Simulation summary

With r2SCAN, we obtain for a Zn atom (bonded to 4 O; 2.20 Å from the defect) at an O vacancy (charge +2; the missing O was bonded to 1 In and 3 Zn; nearest metals Zn at 2.2 Å, Zn at 2.2 Å, In at 2.6 Å, Zn at 2.6 Å and Zn at 3.5 Å) in amorphous In-Zn oxide (In:Zn = 1:3) (remark: not checked against measurements; a learned potential made the glass; without the cell's charged background, about 0.2 eV higher per unit of positive charge; with the core hole its sign may differ) an initial-state Zn 1s binding-energy shift (relative to its element's mean in the defect-free film) of 0.09 eV and an initial-state Zn 1s binding-energy shift (relative to the same atom without the defect) of 0.10 eV.
Calculations on a defect pair of substitutional B on the Ga site and substitutional Mn on the Ga site in wurtzite GaN (lowest-energy structure taken separately for each charge) with DD-r2SCAN (remark: not checked against measurements) yield a lowest principal value of the elastic dipole (positive if it expands the crystal) (charge 0) of -19.8 eV, a middle principal value of the elastic dipole (positive if it expands the crystal) (charge 0) of -14.6 eV and a highest principal value of the elastic dipole (positive if it expands the crystal) (charge 0) of -11.1 eV.
Calculations on the band of the O-H stretch of weakly hydrogen-bonded OH bonded to Si (6 modes per cell) at the reacting site after the step O-H* + MoO2Cl2 → O-MoO2Cl* + HCl on (0001) face of 4H-SiC with each surface silicon capped by a single OH group (supercell cross-section 1.0 nm²) with r2SCAN+rVV10 (remark: an idealized termination; the product may have lower forms) yield a mean length of the stretching bonds of 0.968 Å, a Cartesian force constant between the bond's two atoms (along the bond) of 46.8 eV/Å² and a hydrogen-bond length from H to O of 2.30 Å.
Calculations on diffusion of Cl in the plane of the coincidence interface of Rh(111) with Si-terminated 3C-SiC(111) (surface cell ratio 4:3, misorientation 30°, ε1 = 0.7% and ε2 = 0.7% in SiC) with RPBE (remark: the same calculation in r2SCAN missed its lab check; an idealized interface) yield a segregation energy from its most stable site in bulk Rh (negative if bound) of -1.09 eV.
With harmonic transition-state theory on RPBE//rev-vdW-DF2, we obtain for the reaction TiCpCl3* + H* → TiCpCl2* + HCl* on Si-terminated TiSi(210) (axes b < c < a) (remark: only an estimate, as no saddle converged) a log10 of the forward rate constant in s⁻¹ (200 °C, per site at unit coverages) of 0.0, a log10 of the forward rate constant in s⁻¹ (300 °C, per site at unit coverages) of 2.5, a log10 of the forward rate constant in s⁻¹ (400 °C, per site at unit coverages) of 4.3 and a log10 of the backward rate constant in s⁻¹ (300 °C, per site at unit coverages) of 6.7.
Calculations on conversion of adsorbed Mo((CH3)3CN)2(N(CH3)2)2 into Mo(CH3C(CH2)(CH3)N)((CH3)3CN)(N(CH3)2)2* plus adsorbed H on Mo(110), CO precoverage 4.6 nm⁻² (cell cross-section 1.75 nm^2) with harmonic transition-state theory on rev-vdW-DF2 (remark: this method missed its lab check on clean surfaces' barriers; may be too fast, as any rise to the separated fragments isn't counted) yield a log10 of the forward rate constant in s⁻¹ (200 °C) of 6.9, a log10 of the forward rate constant in s⁻¹ (300 °C) of 7.9 and a log10 of the forward rate constant in s⁻¹ (400 °C) of 8.7.
With r2SCAN, we obtain for an O atom (bonded to 3 Ga; 3.89 Å from the defect) at interstitial H (charge -1; as H on metal; nearest metals Ga at 1.7 Å, Ga at 1.9 Å, Ga at 2.8 Å, Ga at 3.2 Å and Ga at 3.3 Å) in a-Ga2O3 (remark: not checked against measurements; a learned potential made the glass; usually not the lowest form at this charge; without the cell's charged background, about 0.2 eV higher per unit of positive charge; with the core hole its sign may differ) an initial-state O 1s binding-energy shift (relative to its element's mean in the defect-free film) of 0.42 eV and an initial-state O 1s binding-energy shift (relative to the same atom without the defect) of -0.08 eV.
With RPBE on rescaled r2SCAN geometries, we obtain for an isolated 0.72 nm thick (10-10) slab of Re (P63/mmc, #194) (6 atomic layers, both surfaces Re-terminated and cleaved 0.80 Å above the next layer, T = 300 K, transport along [1-210]) (remark: not checked against measurements) a ballistic conductance per width (Fermi level shifted by -0.2 eV) of 14.1 G₀/nm, a ballistic conductance per width (Fermi level shifted by -0.1 eV) of 13.1 G₀/nm, a ballistic conductance per width (Fermi level shifted by +0.1 eV) of 11.7 G₀/nm and a ballistic conductance per width (Fermi level shifted by +0.2 eV) of 12.0 G₀/nm.
With HISS, we obtain for N on O's site near the interface of amorphous SiO2 on amorphous InGaZnO4 (1.3 Å into the amorphous InGaZnO4 from interface 1, at a site bonded to 1 Ga + 2 In) (remark: one site in one model; not converged with the cell's size; the same calculation in HSE06 missed its lab check) an effective correlation energy U (charge 0) of 1.37 eV.
With HSE06, we obtain for substitutional Rh on the Zr site in m-ZrO2 (charge +2, spin 3/2, about C1 symmetry, nucleus: Zr with 7 O at 2.03 to 2.29 Å, 3.8 Å from the atom with the most spin) (remark: not checked against measurements; a lower, rearranged state exists) a quadrupole coupling eQVzz/h of ⁹¹Zr of -43.4 MHz and a field-gradient asymmetry η of 0.08.
Calculations on the band of the Se-H stretch of SeH bonded to Hf (one mode per cell) at the reacting site after the step O-HfCl3* + H2Se → O-HfCl2(SeH)* + HCl (earlier: HfCl4 binds at O-H and loses Cl as HCl) on α-cristobalite SiO2(101) with 4.9 single silanols per nm² (1.6 nm² cell) with HSE06-D3(BJ) (remark: the product may have lower forms) yield a mean length of the stretching bonds of 1.466 Å.
Calculations on decomposition of adsorbed SiH(CH3)3 to adsorbed SiH(CH3)2 and adsorbed CH3 on the Pt(111) surface with RPBE//rev-vdW-DF2 (remark: not checked against measurements) yield a reaction energy (each species adsorbed separately) of -0.69 eV.
With HSE06, we obtain for a defect pair of substitutional Te on the As site and a Ga-site vacancy in zinc blende GaAs (F-43m, #216) (charge 0, spin 1, about C3v symmetry, nucleus: Ga with 4 As at 2.45 to 2.46 Å, 4.82 Å from the atom with the most spin, mean of 6 alike) (remark: the ground state is unsure; probably depends on the cell's size) a net spin on the atom (in its Voronoi cell) of -0.001 electrons, a net s spin on the atom (in its PAW sphere) of -0.001 electrons, a net p spin on the atom (in its PAW sphere) of -0.002 electrons and a net d spin on the atom (in its PAW sphere) of 0.001 electrons.
Calculations on subsurface interstitial N under the stepped Ru(10-15) surface (the most weakly bound atom of an adsorbed layer of 4.9 N atoms/nm² (5 per cell), with the others left on the surface, most stable site 2.15 to 4.3 Å deep) with RPBE on rescaled rev-vdW-DF2 geometries (remark: the same calculation in rev-vdW-DF2 missed its lab check on pure metals) yield an energy relative to N on the surface of 2.57 eV.
Calculations on the elementary step Al(C2H5)3(ads) + CuCl(ads) → Al(C2H5)3Cl(ads) + Cu(ads) on η2-CuAl(001) (Al/Cu termination, axes b < c < a) with RPBE//rev-vdW-DF2 (remark: this method puts whole depositions too far uphill) yield a reaction energy (each species adsorbed separately) of 0.28 eV.
Calculations on a C atom (in C2H6ClSi; bonded to 3 H and Si; one of 2 alike) of reacted SiMe2Cl2 (split into C2H6ClSi (on Ti) and Cl (on Ti)) on bare TiN(100) (coverage 0.86 per nm²) with RPBE ΔSCF on r2SCAN+rVV10 geometries (remark: its lab check passed, but had no case like this; other products may be lower; the hole is probably overscreened in this small cell) yield a core-level C 1s binding energy (from the Fermi level, calibrated to one measured line) of 284.35 eV.
With r2SCAN ΔSCF on HSE06 geometries, we obtain for an Al atom (bonded to 3 O at 1.81 to 1.84 Å and 1 Al at 2.77 Å; 1.5 Å from the defect's centre; 2.0 Å into the amorphous Al2O3 from the interface) at an O vacancy (charge 0; 2.1 Å into the amorphous Al2O3 from the interface) in a stack of a-Al2O3 on a-In3GaZn2O8 (remark: atoms' shifts narrowly missed their lab check; one small model of the interface; the frozen core made Al's shifts 12% off in test molecules) a core-level Al 2p binding-energy shift (relative to the same atom without the defect) of -0.41 eV.
With r2SCAN+rVV10, we obtain for BN (P63/mmc, #194) (layered hexagonal phase, uniaxial tensile stress along [10-10], transverse stresses relaxed) (remark: not checked against measurements) an engineering tensile strain at the peak stress of 17.5 %.
With transition-state theory on r2SCAN+rVV10, we obtain for a single Mo adatom on Al(111) with Ge in a quarter of its top layer (remark: not checked against measurements; the adatom is metastable, as it's lower once it enters or rearranges the surface; functionals disagree on its spin; the added element's arrangement is assumed; the prefactor is assumed, and may be tenfold off; only a scale, as the barrier is under 3 kT) a rate per path of exchange with a surface atom (25 °C) of 7.6e+11 s⁻¹, a rate per path of exchange with a surface atom (100 °C) of 1.5e+12 s⁻¹, a rate per path of exchange with a surface atom (250 °C) of 3.3e+12 s⁻¹ and a rate per path of exchange with a surface atom (400 °C) of 5.5e+12 s⁻¹.
With r2SCAN molecular dynamics, we obtain for one impact of a neutral 25 eV Ar atom on aminated monoclinic HfO2(001) with 3.8 bridging NH2 and 3.8 bridging OH per nm² (incidence along the normal, b = 1.90 Å to H at height 1.2 Å above the top and b = 1.82 Å to N at height 0.4 Å above the top, aimed 0.1 Å from the highest Hf atom, slab at 0 K, depths referenced to the host's highest atom, positive below, negative above) (remark: one trajectory, not a mean) a distance from the projectile to its nearest atom (at 37.6 fs) of 1.91 Å, a distance from the projectile to its nearest atom (at 46.6 fs) of 2.47 Å, a distance from the projectile to its nearest atom (at 55.6 fs) of 2.59 Å, a distance from the projectile to its nearest atom (at 64.6 fs) of 2.79 Å, a distance from the projectile to its nearest atom (at 73.6 fs) of 3.21 Å and a distance from the projectile to its nearest atom (at 82 fs) of 3.45 Å.
With HSE06-D3(BJ)//r2SCAN+rVV10, we obtain for the reaction O-H* + InCl3 → O-InCl2* + HCl (first ligand exchange) on ZnO(0001) (wurtzite, hydroxylated, 5.6 bridging OH per nm²) (slab area 1.08 nm² per cell) (remark: not checked against measurements; includes a rearrangement of the surface; the polar slab has an unscreened field) an adsorption energy before reaction (negative if bound) of -3.15 eV.
With B3LYP-D4/C-PCM, we obtain for the first intermediate in the aqueous oxidation of the Si-H bond of SiH(NH2)2-H (a cluster model of hydrogen-rich nitride or polysilazane) by H2O2 (3 further explicit waters, etchant at 1 mol/L, multistep oxidation; at this point: adduct) a Si-H distance (bond to the leaving group) of 1.475 Å, a Si-O distance (new bond) of 1.978 Å and an angle between the new bond and the bond to the leaving group of 88 degrees.
Calculations on the second transition state in the aqueous cleavage of the Si-N bond of SiF3-N(CH3)2 (a cluster model of SiCN) by acid hydrolysis with H3O⁺ (3 further explicit waters, etchant at 1 mol/L, associative path; at this point: Si-N breaks and H transfer) with B3LYP-D4/C-PCM yield a Si-N distance (bond to the leaving group) of 2.862 Å and a magnitude of the imaginary frequency of 198 cm-1.
Calculations on Y,Si-codoped polar orthorhombic (Pca2_1) ZrO2 with Y on 12.5% and Si on 6.25% of the cation sites and compensating vacancies on 3.12% of the O sites (σ = 0, single SQS configuration, Zr26Y4Si2O62) with r2SCAN+rVV10 yield a density of 5.727 g/cm³ and an effective polar phonon frequency of 260 cm-1.
Calculations on Y diffusion along the Σ5(210)[001] STGB in fcc Rh with r2SCAN (remark: this method missed its lab check) yield a migration barrier of the pair of substitutional Y and a vacancy on Rh sites (along [001]) of 2.75 eV and a migration barrier of the Y interstitial or interstitialcy (along [1-20]) of 2.52 eV.
Calculations on P at an interstitial site in Mg3CdTe4 (P-43m, #215) (chemically ordered alloy, growth conditions giving the lowest formation energy, Δμ(P) = -0.01 eV with respect to elemental P) with r2SCAN+rVV10 with HSE06 band edges (remark: a lower state may be missing; not checked against measurements) yield a formation energy with Fermi level at valence band top (charge +2) of 1.26 eV, a formation energy with Fermi level at valence band top (charge +1) of 1.40 eV, a formation energy with Fermi level at valence band top (charge -1) of 3.98 eV, a formation energy with Fermi level at valence band top (charge -2) of 7.55 eV and a formation energy with Fermi level at valence band top (charge -3) of 10.03 eV.
With HSE06 (relaxed in HSE06) + transition-state theory with r2SCAN prefactors, we obtain for interstitial H in amorphous In-Sn-Zn oxide (In:Sn:Zn = 1:1:1) (remark: a learned potential made the glass; the activation energy is too high, to judge by measurements on In-Ga-Zn oxides) a standard deviation over samples of the activation energy of the defect's diffusivity (charge +1, 100 to 400 °C) of 0.14 eV.
Calculations on the Al-terminated RuAl(100) slab with Sc substituted at one Al site 2.8 Å below the surface with r2SCAN+rVV10 on rescaled rev-vdW-DF2 geometries (remark: the same calculation in rev-vdW-DF2 missed its lab check on pure metals) yield a substitution energy (Sc taken from solid Sc, Al returned to solid Al) of 0.38 eV and a segregation energy (from the like site 5.8 Å deep, negative if this site is favored) of 0.03 eV.
Calculations on the gas-phase dissociation Mg(NHMe)(NEtMe) → Mg(NEtMe) + NHMe with CCSD(T)//ωB97X-D3(BJ) (remark: not checked against measurements) yield a bond dissociation energy at 0 K of 3.27 eV.
With ωB97M-V//ωB97X-D3(BJ), we obtain for the entrance-channel complex of the gas-phase ZrHCl3 + AlH3 → ZrH2Cl2 + AlH2Cl exchange reaction (S = 0) (remark: not checked against measurements) an enthalpy at 298 K relative to the separated reactants of -149.5 kJ/mol.
With rev-vdW-DF2//r2SCAN+rVV10, we obtain for the reaction Zr(acnac)* + Hacnac(g) → Zr(acnac)2* + H* (on O) (acnac = 4-iminopent-2-en-2-olate) at a top Zr atom (originally bonded to 6 O) on clean m-ZrO2(-111) (1.33 nm^2 surface supercell) (remark: not checked against measurements; a state may be metastable) a reaction energy of the ligand's uptake of -1.20 eV.
With r2SCAN, we obtain for a vacancy of Zr next to interstitial H in ZrSiO4 (I41/amd) (charge -1, C1 symmetry, atom: the defect's H, with 1 O as neighbours) a single-atom (Einstein) wavenumber (stiffest axis, with all other atoms held) of 3422 cm-1, a single-atom (Einstein) wavenumber (middle axis, with all other atoms held) of 862 cm-1 and a single-atom (Einstein) wavenumber (softest axis, with all other atoms held) of 570 cm-1.